Calculated properties

NiCaF5 (C2/c) was studied in r²SCAN+U, where its density equals 3.37 g cm⁻³.